DFT results

trigonal WAlLaO6 (P312, #149), holes by r2SCAN + SOC -> thermopower S with 1e+18 carriers/cm³ at 600 K 820 μV/K, thermopower S with 1e+19 carriers/cm³ at 600 K 622 μV/K, thermopower S with 1e+20 carriers/cm³ at 600 K 425 μV/K, thermopower S with 1e+21 carriers/cm³ at 600 K 235 μV/K
monoclinic Ba2GeO2S2 (P2_1/m, #11), electrons by r2SCAN + SOC -> thermopower S with 1e+18 carriers/cm³ at 600 K -541 μV/K, thermopower S with 1e+19 carriers/cm³ at 600 K -345 μV/K, thermopower S with 1e+20 carriers/cm³ at 600 K -164 μV/K, thermopower S with 1e+21 carriers/cm³ at 600 K -65 μV/K
monoclinic Zr2SrF10 (C2/c, #15), holes by HSE06 + SOC (remark: The holes are so heavy that they may hop rather than move in bands, which the calculation assumes) -> thermopower S with 1e+18 carriers/cm³ at 600 K 813 μV/K, thermopower S with 1e+19 carriers/cm³ at 600 K 614 μV/K, thermopower S with 1e+20 carriers/cm³ at 600 K 416 μV/K, thermopower S with 1e+21 carriers/cm³ at 600 K 218 μV/K
trigonal InYTeO6 (P-31c, #163), electrons by HSE06 + SOC -> thermopower S with 1e+18 carriers/cm³ at 600 K -468 μV/K, thermopower S with 1e+19 carriers/cm³ at 600 K -274 μV/K, thermopower S with 1e+20 carriers/cm³ at 600 K -107 μV/K